We ran DFT (LDA) on a neutral calcium vacancy (next to 3 Al and 4 Si) in Ca4Al3Si (Pmm2) (32-site supercell) and found that its electronic density of states near the Fermi level (within about 0.4 eV) is 0.644 states/eV per atom. We ran DFT (PBEsol) on wolfram(110) (Pm-3n) (8.0 Å thick film) and found that its work function φ is 4.66 eV. In the lab, W (Im-3m) shows a work function of 5.24 eV (single crystal, (110) face, 300 K, photoemission). We ran rev-vdW-DF2 on a phosphorus-for-sulfur substitution (site 1 of 5) in ordered WVS2.5Se1.5 (P3m1) (P doping level: 20%) and found that its electronic density of states near the Fermi level (within about 0.4 eV) is 0.381 states/eV per atom, its DOS spin polarization near EF is -5.82 %, its total magnetic moment per cell is 1.056 Bohr magnetons and its maximum local spin moment is 0.777 Bohr magnetons. When a germanium-for-gallium substitution in LaRhPdGa2 (I-4m2) (substitution level 1/10) is calculated with DFT (r2SCAN), the lattice constant a is 4.242 Å, the unit cell dimension c is 10.61 Å, the mean dopant-site bond length (CN = 5) is 2.524 Å and the relative change in mean atomic volume is -0.090 %. We ran DFT (r2SCAN) on ordered RbKCdSn0.5Si0.5 (Amm2) and found that its E_form is -0.18 eV per atom. When Zr8PdPt7Sn2Ge2Si4 (Cm) is calculated with PET-MAD-S 1.6 (machine-learned potential), the atomic volume is 19.8 A^3/atom. We ran PET-OMat-S (machine-learned potential) on Zr2TiRh3 (Immm) and found that its E_form is -0.81 eV per atom. When the (110) surface of Pb3ZnSTe3 (Amm2) (10.3 Å film) is calculated with DFT (r2SCAN), the theoretical energy gap is 1.32 eV. When MgCd3Zn2O6 (R3) is calculated with hybrid DFT (HSE06), the theoretical maximum gap around the Fermi energy is 1.813 eV and the theoretical ε(lowest unoccupied) − ε(highest occupied) is 1.813 eV. When a copper-for-iron substitution in Heusler FeCo2Ge (substitution level 1/8) is calculated with DFT (LDA) (remark: doubtful: it includes the strain energy of another functional's geometry), the substitutional energy is -0.48 eV. We ran r2SCAN+rVV10+SOC on a neutral Pt vacancy (next to 11 Pt and 1 Sb) in Pt8Sb (I4/mmm) (27-atom cell) and found that its electronic density of states near the Fermi level (within about 0.4 eV) is 0.914 states/eV per atom. We ran EV93 on Te substituting for I (3-fold site) in Cs2Li3I5 (C2/m) (20% Te) and found that its total magnetic moment per cell is 0.997 Bohr magnetons and its maximum local spin moment is 0.442 Bohr magnetons. We ran HSE06+D3(BJ) on a tantalum-for-tin substitution (site 2 of 2) in tin(IV) sulfide (R-3m) (substitution level 1/12) (remark: doubtful: it includes the strain energy of another functional's geometry) and found that its substitutional energy is -1.09 eV. When a calcium-for-magnesium substitution (next to 10 Mg and 2 Ni) in Mg5Ni (P-62m) (substitution level 1/30) is calculated with DFT (r2SCAN), the lattice constant a is 5.333 Å, the unit cell dimension c is 4.771 Å, the mean dopant-site bond length (CN = 12) is 3.130 Å and the relative change in mean atomic volume is 2.592 %. When Re substituting for Bi (site 1 of 2) in rhombohedral BaBiO3 (R-3) (1 in 6) is calculated with HSE12s, the theoretical maximum gap around the Fermi energy is 1.817 eV and the theoretical ε(lowest unoccupied) − ε(highest occupied) is 1.817 eV. When FrVTe2 (C2/c) is calculated with hybrid DFT (HSE06), the lattice constant a is 8.582 Å, the lattice parameter b is 13.89 Å, the unit cell dimension c is 6.347 Å and the β (conventional cell) is 111.6 °.